Simulation summary

HfZrSi₂, (010) film, ~11 Å thick, indexed on the ordered crystal's axes, outermost Zr replaced by Ta
functional: DFT (r2SCAN)
density of states N(E) averaged over approximately E_F ± 0.2 eV: 0.601 states/eV per atom

PdBr2 (space group R-3m), sheet, 3 layers
functional: DFT-LDA
density of states N(E) averaged over approximately E_F ± 0.2 eV: 1.722 states/eV per atom

ZrTiN₂ (space group R3̄m), (112̄0) slab, 6.3 Å thick layer
functional: DFT (PBE)
density of states N(E) averaged over approximately E_F ± 0.2 eV: 0.506 states/eV per atom

WMoN₂ (space group P3m1)
functional: r²SCAN+rVV10
density of states N(E) averaged over approximately E_F ± 0.2 eV: 0.618 states/eV per atom

Ti2CN (space group R-3m), (11-20) surface, 6.0 Å film
functional: DFT (r2SCAN)
remark: doubtful: the k-mesh, or the interpolation on it, may be too coarse
density of states N(E) averaged over approximately E_F ± 0.2 eV: 0.456 states/eV per atom

WSi2, (0001) film, about 9 Å thick, with V for the outermost W
functional: DFT (PBEsol)
density of states N(E) averaged over approximately E_F ± 0.2 eV: 0.610 states/eV per atom
spin polarisation in the vicinity of the Fermi level: -19.62 %
largest atomic spin magnetic moment: 0.698 μ_B

LaTiAl₄ (space group P6/mmm), (112̄0) slab, 6.7 Å thick layer
functional: DFT (PBEsol)
density of states N(E) averaged over approximately E_F ± 0.2 eV: 0.688 states/eV per atom

TiMoNi₄ (space group C2/m), (110) slab, 7.5 Å thick layer
functional: DFT (PBE)
density of states N(E) averaged over approximately E_F ± 0.2 eV: 0.938 states/eV per atom

CoB (space group Pnma), (100) slab, 12.9 Å thick layer
functional: DFT (PBE)
remark: doubtful
density of states N(E) averaged over approximately E_F ± 0.2 eV: 0.526 states/eV per atom

Nb₅Se₂S₂ (space group C2/m), (001) slab, 13.8 Å thick layer
functional: DFT (PBEsol)
density of states N(E) averaged over approximately E_F ± 0.2 eV: 0.609 states/eV per atom

NbMo₂ (space group Fmmm), (100) slab, 7.9 Å thick layer
functional: DFT (PBEsol)
density of states N(E) averaged over approximately E_F ± 0.2 eV: 1.035 states/eV per atom

BaSr, (010) film, parent-cubic {110} orientation, thickness of about 13 Å, with replacement of the outermost barium by potassium
functional: DFT (PBEsol)
density of states N(E) averaged over approximately E_F ± 0.2 eV: 1.163 states/eV per atom